Calculated properties

PET-OMat-S (machine-learned potential) predicts that Al3P2As [Imm2] has a mean atomic volume of 21.7 Å³/atom.